Computed values

r²SCAN gives an In atom (with a share of the trapped electrons; neighbours O at 2.07, 2.19, 2.25 and 2.28 Å; nearest metal Ga at 2.68 Å; 1.69 Å from the defect) at an O vacancy (charge 0; the missing O was bonded to 2 In and 2 Ga; nearest metals In at 1.7 Å, Ga at 1.7 Å, In at 2.1 Å, Ga at 2.9 Å and Ga at 3.6 Å) in a-In-Ga-O (cation ratio In:Ga = 2:1) (remark: a learned potential made the glass; includes a lasting rearrangement of the glass) a gain ΔNs in sphere-integrated s-state occupation, referenced to the same atom in the defect-free system of 0.11.
rev-vdW-DF2 predicts that the MoSi₂(110) surface step HN(CH₃)₂(a) → N(CH₃)₂(a) + H(a) (tetragonal phase, Mo/Si-terminated) (remark: not checked against measurements) has a ΔE_rxn (species adsorbed separately) of 0.32 eV.
r2SCAN+rVV10 predicts that single Cd atom on freestanding 1H-MoTe₂ monolayer with an Te divacancy formed by removing the top and bottom Te atoms of one column (at the relaxed adatom position) has a Bader charge of Cd of 0.19 e, a site-projected moment of Cd (Hirshfeld scheme) of 0.55 μ_B, a total magnetic moment of 2 μ_B and a shortest Cd–Mo interatomic distance of 2.98 Å.
DD-r2SCAN gives Ni on the Hf site (Ni_Hf) in HfSiO₄ (space group I4₁/amd, No. 141) (net magnetization 2 μB (q = -2), 1 μB (q = -3)) a charge-state transition level (2-/3-) referenced to the VBM of 7.87 eV and a charge-state transition level (2-/3-) under the CBM of 0.72 eV.
RPBE//rev-vdW-DF2 gives atomic Cl adsorbed on Ni/Si-terminated NiSi(111) precovered with 1.9 (EtCp) per nm² (lateral cell area: 1.54 nm²) (remark: the same calculation in rev-vdW-DF2 missed its lab check on clean surfaces; the clean surface's cell may differ in width) a change in adsorption energy relative to the clean surface (positive = weaker binding) of -0.10 eV.
r2SCAN on r2SCAN+rVV10 geometries gives the reaction Si-C + H2S → Si-SH + H-C of one molecule with one Si-C bond in amorphous silicon oxycarbide with 9% C and no H (modelled as Si42C10O64) (mean over 3 typical bonds) (remark: the same calculation in r2SCAN+rVV10 missed its lab check on reaction energies; the glass is a bond-switching model; many such bonds gave no path) an E(product) − E(empty glass) − E(free molecule) of 1.44 eV.
HSE gives Au on the Si site (Au_Si) in β-SiC (3C polytype, charge -2, spin 1/2, about Cs symmetry, nucleus: C with 3 Si at 1.80 to 1.83 Å and 1 Au at 2.14 Å, 3.47 Å from the atom with the most spin, mean of 2 alike) a ¹³C Fermi contact term a of 7.73 MHz, a dipolar part of the ¹³C hyperfine interaction, (A∥ − A_iso)/2 of 8.24 MHz, a net spin within the atom's Voronoi cell of 0.086 electrons, a s contribution to the site's PAW-sphere spin magnetisation of 0.003 electrons and a p-orbital spin population in the atom's PAW sphere of 0.045 electrons.
r2SCAN on HSE06 geometries gives the Lu–Li complex (Lu_Hf–Liᵢ) in monoclinic HfO₂ (charge +1, spin 1/2, about C1 symmetry, nucleus: O with 1 Li at 1.80 Å, 2 Hf at 2.05 to 2.16 Å and 1 Lu at 2.21 Å, 2.82 Å from the atom with the most spin) (remark: the sign means little, as η is near 1) an e²qQ/h for ¹⁷O of 0.89 MHz.
HSE gives oxygen vacancy with incorporated hydrogen near the interface between amorphous ZrO₂ and the amorphous Al₂O₃ beneath it (distance from interface 1 into the amorphous Al₂O₃: 0.9 Å) (remark: one site in one model; includes a wider rearrangement of the stack; not checked against measurements) an Eb(H) referenced to H interstitial 4.7 Å inside a-Al₂O₃, bound > 0, EF = EC of a-ZrO₂ of -0.14 eV.
r2SCAN+rVV10 gives a single Pd atom adsorbed on Cu(110) (remark: this method missed its lab check on metal adatoms) an atomic adsorption energy with respect to the isolated atom (negative means binding) of -4.371 eV.
BEEF-vdW on rev-vdW-DF2 geometries gives an ordered monolayer of the amine C10H6F17N (R-NH2 → RNH2*, R = 1H,1H,2H,2H-perfluorodecyl) on Rh(111) (clean surface) (surface density 3.22 molecules per nm², 2 in each cell) (remark: this kind of calculation missed its lab check; such changes were mostly too negative) a work-function modification Δϕ due to the coating of -0.97 eV.
r2SCAN with semicore states gives an O atom (bonded to 4 In at 2.09 to 2.33 Å) in amorphous In-Zn oxide (In:Zn = 1:1) (defect-free, quenched sample 7) (remark: such values missed their lab check; a learned potential made the glass) a ¹⁷O quadrupole coupling C_Q (eQV_zz/h) of -1.59 MHz.
TASK predicts that an N vacancy decorated with 2 H atoms in the interfacial region of Al₂SiO₅ on GaN(0001) (distance from interface 1 1.5 Å, within GaN, (0001) Ga-face in contact with Al₂SiO₅) (remark: one site in one model; the defect moves or rebonds away from this site; includes a wider rearrangement of the stack; its depth differs with its charge; the same calculation in HSE06 missed its lab check) has an Et − Ev (+3/+1), GaN of 1.21 eV.
B3LYP-D4/C-PCM with no outer waters predicts that aqueous [VCl5(H2O)]⁻ (octahedral, doublet) has a shortest bonded V–Cl distance of 2.253 Å, a longest V–Cl bond distance of 2.345 Å and a V–OH2 bond length of 2.200 Å.
harmonic transition-state theory on r2SCAN+rVV10//rev-vdW-DF2 predicts that the reaction Ni(CH2CHCH2)(Cp)* → Ni(Cp)* + CH2CHCH2* on Si-terminated NiSi2(111) precovered with 15.6 Ni per nm² (lateral cell area: 1.15 nm²) (remark: the same calculation in rev-vdW-DF2 missed its lab check on clean surfaces' barriers; DFT didn't follow the whole path) has a log10 of the forward rate coefficient in s⁻¹ at 200 °C of 4.4, a log10 of the forward rate coefficient in s⁻¹ at 300 °C of 6.0, a log10 of the forward rate coefficient in s⁻¹ at 400 °C of 7.1, a 300 °C reverse rate constant per site at unit coverages, log10(k/s⁻¹) of 3.0 and a log10 of the reaction probability per incident gas molecule at 300 °C of 0.0.
ωB97M-V//ωB97X-D3(BJ) gives the gas-phase dissociative electron attachment e⁻ + MnCp(CO)(NCMe) → Mn(CO)(NCMe)⁻ + Cp (NCMe: acetonitrile) (remark: not checked against measurements; a ground state's spin is unsure; spin-contaminated) a 0 K thermochemical threshold energy of 2.32 eV.